dissociation of adsorbed Ir(cyclo[CH2CHCHCHCHCH]) into Ir* and cyclo[CH2CHCHCHCHCH]* on Ir(100) | rev-vdW-DF2 (remark: an earlier saddle may be higher) | Ir-C bond length in the transition state (breaking bond): 3.10 Å | ν‡ (magnitude of the imaginary frequency, fixed slab): 61 1/cm | net Bader charge of the adsorbate at the transition state: -0.27 e | ΔZPE‡ (forward): -0.11 eV